## amorphous gallium zinc oxide with an atomic Ga:Zn ratio of 1:1, O atom (bonded to 1 Ga and 2 Zn; 2.97 Å from the defect) at an O vacancy holding one H (charge -1; as H on metal; the missing O was bonded to 2 Ga and 1 Zn; nearest metals Ga at 1.4 Å, Ga at 2.0 Å, Zn at 2.0 Å, Ga at 3.3 Å and Ga at 3.5 Å)
r2SCAN results
remark: not checked against measurements; a learned potential made the glass; metals trap two of the electrons; includes a lasting rearrangement of the glass; without the cell's charged background, about 0.2 eV higher per unit of positive charge; with the core hole its sign may differ
ΔEB(O 1s, initial state) with respect to the pristine-film O average: -0.33 eV
initial-state contribution to the O 1s binding energy shift, referenced to the same atom with no defect present: 0.03 eV

## hexagonal La2O3, Ge–Ge complex (Ge_La–Ge_La), charge +1, spin 1/2, about C1 symmetry, nucleus: Ge with 3 O at 1.80 to 1.87 Å, part of the defect and with the most spin
PBEsol on HSE06 geometries results
remark: this charge is never the stable one; the isotropic part lacks core polarization
isotropic ⁷³Ge hyperfine constant: -570 MHz
uniaxial part (A∥ − A_iso)/2 of the Ge-73 hyperfine tensor: -15.8 MHz